Calculated properties

According to PBE+D3(BJ), monoclinic ZrSnS2Se2 [P2/m, #10] (under biaxial strain of +1.5% in the (100) plane) has a lattice constant a of 5.811 Å, a lattice constant b of 3.752 Å, a lattice constant c of 6.580 Å, a density of 5.003 g/cm³, a mean distance to the nearest neighbour of 2.630 Å and a shortest distance from Se to its first shell of neighbours of 2.693 Å.